{"compound": "Si₂H₆* dissociation to 2 SiH₃* on Mo(110) pre-covered with 8.0 O atoms/nm²", "system": "1.12 nm² cell", "method": "harmonic transition-state theory on RPBE//rev-vdW-DF2", "remark": "the layer rearranges into a higher form than its reference, and a lower one may exist; an adsorbate has partly split; an adsorbed state may be short-lived; it may split as it lands", "log10 of the forward rate constant in s⁻¹ (200 °C)": 7.4, "log10 of the forward rate constant in s⁻¹ (300 °C)": 8.4, "log10 of the forward rate constant in s⁻¹ (400 °C)": 9.1}
{"compound": "Bi segregant at the Σ11 (113)[11̄0] STGB in fcc Cu", "system": "one solute atom per 0.85 nm²", "method": "PBEsol", "remark": "the same calculation in r2SCAN missed its lab check", "segregation energy from a substitutional site in bulk Cu (negative if bound) (most stable site) [eV]": -0.60}
{"compound": "pristine α-Al₂O₃(0001)", "system": "surface Al atom (bonded to 3 O, and to O of the adsorbate; 0.3 Å above the adsorbate-free surface's top heavy atom) beside intact adsorbed SiMe3(OMe), coverage 0.73 per nm²", "method": "HSE06 ΔSCF on r²SCAN+rVV10 geometries", "remark": "its lab check passed, but had no case like this; at best metastable, as a reacted form is lower", "core-level Al 2p3/2 binding-energy shift (relative to the substrate's own line) [eV]": -0.20}
{"compound": "single Sr atom on freestanding 1H-WS₂ monolayer with one S vacancy in the top S layer", "system": "where it lands from above, in a periodic sheet of 80 atoms", "method": "r²SCAN+rVV10", "highest filled level relative to the vacuum (on the atom's side) [eV]": -4.33, "lowest empty level relative to the vacuum (on the atom's side) [eV]": -3.59}
{"compound": "a 4-atom Ru cluster on bare cubic TaN(100), distorted", "system": "unreacted with the surface", "method": "PBEsol", "remark": "the same calculation in r2SCAN+rVV10 missed its lab check; a soft, vacancy-free slab, unlike the real crystal", "energy of the heaped or upright form less the flat-lying form [eV]": 0.27}
{"compound": "gaseous AlMe2(NSi2H6)⁻", "system": "doublet, anion of: (disilylamido)dimethylaluminium", "method": "ωB97X-D3(BJ)", "zero-point energy [eV]": 3.479}
{"compound": "gas-phase ion-pair dissociation e⁻ + RhH(CO)₃ → Rh(CO)₃⁺ + H⁻ + e⁻", "method": "ωB97M-V//ωB97X-D3(BJ)", "remark": "not checked against measurements", "thermochemical threshold energy at 0 K [eV]": 9.57}
{"compound": "clean InN(101̄0) surface", "system": "reaction Mg(C5H5)2(g) → MgC5H5* + C5H5* (dissociative adsorption; MgC5H5 goes to the N atom and C5H5 to the In atom) at two bonded surface atoms (bare In and bare N), 1.61 nm² cell", "method": "RPBE//r²SCAN+rVV10", "remark": "not checked against measurements", "reaction energy (from the separated reactants to the product) [eV]": -0.80}
{"compound": "aqueous-phase reaction between NH₃ and Zr(OH)₃(OZr(OH)₃) producing Zr(OH)₃(NH₂) and Zr(OH)₄", "system": "undissociated molecules at 1 mol/L in pure water, no explicit solvent", "method": "DLPNO-CCSD(T)/CBS//B3LYP-D4 plus ωB97M-V/SMD solvation", "remark": "checked against only a few measurements", "Gibbs energy of reaction at 25 °C [kJ/mol]": 58.3}
{"compound": "the gas-phase dissociative electron attachment e⁻ + Ru(CO)2(PMe3) → Ru(CO)2⁻ + PMe3", "method": "PBE0-D3(BJ)//ωB97X-D3(BJ)", "remark": "not checked against measurements", "thermochemical threshold energy at 0 K [eV]": 0.61}
{"compound": "gaseous Se(OMe)⁻", "system": "singlet, anion of: methoxoselenium", "method": "ωB97X-D3(BJ)", "Hirshfeld charge on the Se atom [e]": -0.62, "Hirshfeld charge on the methoxo ligand [e]": -0.38}
{"compound": "single Ni atom on unsupported 1H-phase MoTe₂ monolayer with one Mo atom removed", "system": "where it lands", "method": "r²SCAN+rVV10", "remark": "this method missed its lab check", "distance from the sheet's mid-plane [Å]": 0.20}
{"compound": "vacancy-compensated Ti-doped GaN in the layered hexagonal phase, kept flat, with 12.5% Ti and 4.17% vacancies per cation site", "system": "stress-free, one quasi-random Ga40Ti6N48 cell", "method": "r²SCAN+rVV10", "mean Bader charge of Ga [e]": 1.71, "mean Bader charge of Ti [e]": 2.06, "mean Bader charge of N [e]": -1.68}
{"compound": "gas-phase dissociation GeMeF3 → GeMeF2 + F", "method": "PBE0-D3(BJ)//ωB97X-D3(BJ)", "remark": "not checked against measurements", "bond dissociation energy at 0 K [eV]": 5.35}
{"compound": "vacuum-separated Hf₀.₅Zr₀.₅O₂ (001) slab containing 6 cation layers and constructed from the monoclinic structure (space group P21/c)", "system": "Hf and Zr in alternate planes, with 2 × (O replaced by NH) on each face per 27 Å² cell", "method": "r²SCAN+rVV10", "remark": "not checked against measurements", "surface stress along the cell's 5.11 Å edge (positive if tensile) [N/m]": -1.49, "surface stress perpendicular to the cell's 5.11 Å edge (positive if tensile) [N/m]": 1.28, "magnitude of the shear surface stress along the cell's 5.11 Å edge [N/m]": 3.25}
{"compound": "amorphous Si₃N₄ with 4.3×10¹⁴ cm⁻² NH₂ and 4.3×10¹⁴ cm⁻² NH", "system": "H2 adsorbed on a full inhibitor layer of CF3COOH (bound by CF3COOH + NH2* → C2O2F3* + NH3; 3.4 per nm²), 1.16 nm² cell, gas at 10 Pa", "method": "transition-state theory on ωB97M-V//r²SCAN+rVV10", "remark": "r2SCAN+rVV10 missed its lab check on layers' densities and losses; one patch of a glass that a learned potential made; the slab has a lower form", "log10 of the equilibrium fractional coverage by the intact molecule, ignoring reactions (250 °C)": -7.1}
{"compound": "AlN(101̄0) with NH₂ on every surface Al and H on every surface N, one per atom", "system": "reaction N-AlMeCl* + NH3 → N-AlCl(NH2)* + CH4 (co-reactant's ligand exchange; following N-H* + AlMe2Cl → N-AlMeCl* + CH4; the grafted Al is bonded to one N and one NH2 of the surface), 0.93 nm² cell", "method": "rev-vdW-DF2//r²SCAN+rVV10", "remark": "not checked against measurements", "adsorption energy before reaction (negative if bound) [eV]": -0.37, "reaction energy (from the separated reactants to the separated products) [eV]": -1.01, "reaction energy (from the separated reactants to the separated products, at the best site found) [eV]": -1.10, "reaction energy (from the separated reactants to the adsorbed products, before desorption) [eV]": -1.21, "desorption energy of the gaseous product [eV]": 0.20}
{"compound": "NiSi", "space_group": "Pnma", "system": "MnP-type structure, axes b < a < c, in uniaxial strain normal to (100), lateral lattice held", "method": "r²SCAN", "remark": "not well converged with the k-mesh, so an early peak may not be real", "true tensile stress (at 18% tensile strain) [GPa]": 28.4, "true tensile stress (at 21% tensile strain) [GPa]": 28.9, "true tensile stress (at 24% tensile strain) [GPa]": 28.5, "true tensile stress (at 27% tensile strain) [GPa]": 26.7}
{"compound": "reaction Ir(MeCp)(chd)* + O* → Ir(MeCp)* + cyclo[CH(O)CHCH2CH2CHCH]* on Ir(111)", "system": "chd: 1,3-cyclohexadiene", "method": "harmonic transition-state theory on optB88-vdW//rev-vdW-DF2", "remark": "the same calculation in rev-vdW-DF2 missed its lab check on barriers; the path may rise further; only an estimate, as no saddle converged", "log10 of the forward rate constant in s⁻¹ (200 °C, per site at unit coverages)": 2.6, "log10 of the forward rate constant in s⁻¹ (300 °C, per site at unit coverages)": 4.5, "log10 of the forward rate constant in s⁻¹ (400 °C, per site at unit coverages)": 5.9, "log10 of the backward rate constant in s⁻¹ (300 °C, per site at unit coverages)": -16.6}
{"compound": "amorphous TiO₂ surface with an OH density of 4.1 nm⁻²", "system": "reaction MoO2Br2 → MoO2Br* + Br*, 1.46 nm² cell", "method": "ωB97M-V//r²SCAN+rVV10", "remark": "not checked against measurements; one patch of a glass that a learned potential made", "reaction energy (from the separated reactants to the adsorbed products) [eV]": -1.20}
{"compound": "gaseous WOBr", "system": "name: bromooxotungsten", "method": "ωB97M-V//ωB97X-D3(BJ)", "remark": "not checked against measurements", "vertical ionization energy [eV]": 8.96, "adiabatic ionization energy [eV]": 8.42, "vertical electron affinity [eV]": 1.89}
{"compound": "amorphous ternary oxide containing gallium and zinc in a mole ratio of 1 to 5", "system": "Zn atom (bonded to 4 O; 2.97 Å from the defect) at interstitial H (charge +1; as a hydroxyl; nearest metals Zn at 2.4 Å, Zn at 2.6 Å, Zn at 2.6 Å, Zn at 3.0 Å and Ga at 3.0 Å)", "method": "LAK on r²SCAN geometries", "remark": "such values missed their lab check; a learned potential made the glass; the sign means little, as η is near 1", "quadrupole coupling C_Q of ⁶⁷Zn [MHz]": 19.3}
{"compound": "intermediate of the gas-phase ligand exchange NiCp2 + AlCl3 → NiCpCl + AlCpCl2", "system": "triplet, with both the old and the new bonds", "method": "PW6B95-D3(BJ)//ωB97X-D3(BJ)", "remark": "not checked against measurements", "enthalpy at 298 K relative to the separated reactants [kJ/mol]": -59.2}
{"compound": "zinc-blende Si₀.₅Ge₀.₅", "system": "silicon vacancy (V_Si), an ordered alloy, charge -1, spin 3/2, about Td symmetry, nucleus: Ge with 4 Si at 2.40 to 2.41 Å, 4.07 Å from the atom with the most spin, mean of 12 alike", "method": "HSE06", "remark": "the isotropic part lacks core polarization", "principal ⁷³Ge hyperfine value (smallest in size) [MHz]": -2.59, "principal ⁷³Ge hyperfine value (middle in size) [MHz]": -2.66, "principal ⁷³Ge hyperfine value (largest in size) [MHz]": -4.59}